First-principles data

ordered Si<sub>0.5</sub>Ge<sub>0.25</sub>Sn<sub>0.25</sub> [P3m1], (0001) in-plane biaxial strain of +3% | r²SCAN | energy relative to the unstrained structure: 21.56 meV per atom | ⟨σ<sub>∥</sub>⟩ (tension positive): 4.564 GPa
ordered Hf<sub>0.5</sub>Zr<sub>0.5</sub>O<sub>2</sub> [P-4m2], (001) in-plane biaxial strain of -1.2% | GGA-PBEsol | energy relative to the unstrained structure: 6.291 meV per atom | ⟨σ<sub>∥</sub>⟩ (tension positive): -7.396 GPa
ordered PbS<sub>0.5</sub>Se<sub>0.5</sub>, two-dimensional (2D) nanosheet, uniaxial strain of +1% parallel to the shortest primitive vector | GGA-PBEsol | energy relative to the unstrained structure: 0.499 meV per atom | uniaxial stress (tension positive): 0.353 N/m
Cd4ZnS3Se2 [R3m], +2.4% biaxial strain in the (0001) plane | Stillinger-Weber (force field) | energy relative to the unstrained structure: 11.75 meV per atom | ⟨σ<sub>∥</sub>⟩ (tension positive): 3.067 GPa
SnO, two-dimensional (2D) nanosheet, uniaxial strain of -1% parallel to the shortest primitive vector | r²SCAN | energy relative to the unstrained structure: -0.028 meV per atom | uniaxial stress (tension positive): -0.011 N/m
Fe9PtPd2 [P4/mmm], +1% biaxial strain in the (001) plane | EAM (force field) | energy relative to the unstrained structure: 0.383 meV per atom | ⟨σ<sub>∥</sub>⟩ (tension positive): 0.355 GPa
ScGa3O6 [Cm], +3% biaxial strain in the (001) plane | PET-OMat-S+D3(BJ) (machine-learned potential) | energy relative to the unstrained structure: 19.18 meV per atom | ⟨σ<sub>∥</sub>⟩ (tension positive): 8.732 GPa
ZnTe [P6<sub>4</sub>22], (0001) in-plane biaxial strain of +0.75% | MACE-MPA-0 (machine-learned potential) | energy relative to the unstrained structure: 0.605 meV per atom | ⟨σ<sub>∥</sub>⟩ (tension positive): 0.484 GPa
InGaO3 [Cm], -0.8% uniaxial strain along [001] | CHGNet 0.3.0 (machine-learned potential) | energy relative to the unstrained structure: 0.286 meV per atom | uniaxial tensile stress (negative in compression): -0.993 GPa
WMoS<sub>2</sub>Se<sub>2</sub> [P-6m2], uniaxial [1-100] strain of -0.75% | PET-MAD-S 1.6+D3(BJ) (machine-learned potential) | energy relative to the unstrained structure: 0.588 meV per atom | uniaxial tensile stress (negative in compression): -1.443 GPa
GaAlN2 [P3m1], +4.5% biaxial strain in the (0001) plane, other dimensions held | GGA-PBE (remark: doubtful: it includes the strain energy of another functional's geometry) | energy relative to the unstrained structure: 26.98 meV per atom
Ge4Se3Te [Pm], -3% biaxial strain in the (001) plane, other dimensions held | vdW-DF-cx | energy relative to the unstrained structure: 16.56 meV per atom | ⟨σ<sub>∥</sub>⟩ (tension positive): -3.730 GPa
FeCo<sub>2</sub>Sn<sub>3</sub> [Cmmm], uniaxial [100] strain of +0.5% | PET-OMat-S (machine-learned potential) | energy relative to the unstrained structure: 0.122 meV per atom | uniaxial tensile stress (negative in compression): 0.442 GPa
PdNi<sub>3</sub>SiGe<sub>3</sub> [Pm], strained +1.12% in shear between [001] and [010] | PET-OMat-S (machine-learned potential) | energy relative to the unstrained structure: 0.366 meV per atom | shear stress: 0.746 GPa
TiMoS<sub>4</sub> [P-6m2], strained +2.25% in shear between [11-20] and [1-100] | PBE+D3(BJ) | energy relative to the unstrained structure: 1.733 meV per atom | shear stress: 1.444 GPa
ordered SnS<sub>1.75</sub>Se<sub>0.25</sub> [R3m], (10-10) in-plane biaxial strain of -1.6% | PET-MAD-S 1.6 (machine-learned potential) | energy relative to the unstrained structure: 3.838 meV per atom | ⟨σ<sub>∥</sub>⟩ (tension positive): -1.632 GPa
ordered In<sub>0.5</sub>Ga<sub>0.5</sub>S, two-dimensional (2D) nanosheet, in-plane strain: -1%, biaxial | GGA-PBEsol | energy relative to the unstrained structure: 1.997 meV per atom | mean in-plane 2D stress (positive = tensile): -0.982 N/m
stannite Cu<sub>2</sub>ZnGeTe<sub>4</sub>, (001) in-plane biaxial strain of +0.5% | GGA-PBEsol | energy relative to the unstrained structure: 0.250 meV per atom | ⟨σ<sub>∥</sub>⟩ (tension positive): 0.333 GPa
ordered ZnSe<sub>0.5</sub>Te<sub>0.5</sub> [R3m], (0001) in-plane biaxial strain of -1.2% | Stillinger-Weber (force field) | energy relative to the unstrained structure: 3.702 meV per atom | ⟨σ<sub>∥</sub>⟩ (tension positive): -2.039 GPa
GeSi5N8 [Pm], +1% biaxial strain in the (010) plane, other dimensions held | GFN1-xTB (tight binding) | energy relative to the unstrained structure: 3.139 meV per atom | ⟨σ<sub>∥</sub>⟩ (tension positive): 4.258 GPa
ordered Ge<sub>0.4</sub>Si<sub>0.6</sub> [C2/m], +2.4% biaxial strain in (001), no Poisson relaxation | PET-OMAD-S (machine-learned potential) | energy relative to the unstrained structure: 13.10 meV per atom | ⟨σ<sub>∥</sub>⟩ (tension positive): 3.962 GPa
ordered Ta<sub>0.5</sub>Nb<sub>0.5</sub>N [P-6m2], uniaxial [0001] strain of -2% | PET-OMAD-S (machine-learned potential) | energy relative to the unstrained structure: 8.179 meV per atom | uniaxial tensile stress (negative in compression): -12.58 GPa
HfZrTi<sub>2</sub>Si<sub>4</sub> [Pm], uniaxial [001] strain of -1.5% | PET-OMAD-S (machine-learned potential) | energy relative to the unstrained structure: 1.708 meV per atom | uniaxial tensile stress (negative in compression): -2.409 GPa
BaSrHf2O6 [P4/mmm], -0.8% biaxial strain in the (001) plane | MACE-MPA-0 (machine-learned potential) | energy relative to the unstrained structure: 2.128 meV per atom | ⟨σ<sub>∥</sub>⟩ (tension positive): -2.986 GPa
Zn3SSeTe [Cm], -2.4% [010] uniaxial strain | GGA-PBE | energy relative to the unstrained structure: 3.622 meV per atom | uniaxial tensile stress (negative in compression): -1.879 GPa
Ti<sub>2</sub>CN [P4/mmm], [100] axis strained by +1.6%, remaining dimensions unchanged | PET-MAD-S 1.6 (machine-learned potential) | energy relative to the unstrained structure: 3.706 meV per atom | uniaxial tensile stress (negative in compression): 7.392 GPa
Se [P3<sub>1</sub>21], (0001) in-plane biaxial strain of -1% | PBE+D3(BJ) | energy relative to the unstrained structure: 0.578 meV per atom | ⟨σ<sub>∥</sub>⟩ (tension positive): -0.328 GPa
ordered Ge<sub>0.25</sub>Si<sub>0.75</sub>C [Cm], strained +1.5% in shear between [001] and [010] | AM05 | energy relative to the unstrained structure: 1.388 meV per atom | shear stress: 2.754 GPa
Ti<sub>4</sub>AlN<sub>3</sub> MAX phase, uniaxial [0001] strain of +3% | GFN1-xTB (tight binding) | energy relative to the unstrained structure: 5.848 meV per atom | uniaxial tensile stress (negative in compression): 5.885 GPa
BaCaAl<sub>7</sub>Ga [P2], (010) in-plane biaxial strain of +1% | GGA-PBE | energy relative to the unstrained structure: 1.280 meV per atom | ⟨σ<sub>∥</sub>⟩ (tension positive): 0.900 GPa
ordered W<sub>0.5</sub>Mo<sub>0.5</sub>S<sub>2</sub>, two-dimensional (2D) nanosheet, in-plane strain: +0.5%, biaxial | Stillinger-Weber (force field) | energy relative to the unstrained structure: 0.635 meV per atom | mean in-plane 2D stress (positive = tensile): 0.712 N/m
Cs2ZrF4Br2 [P4/mmm], +2% uniaxial strain along [001], other dimensions held | DFT-LDA (remark: doubtful: it includes the strain energy of another functional's geometry) | energy relative to the unstrained structure: 5.702 meV per atom